compound; symmetry; case; method; calculated E_g [eV]
Ga₂CoFe; P4/mmm, #123; in the unit cell of FePtGa₂; SCAN; 0.00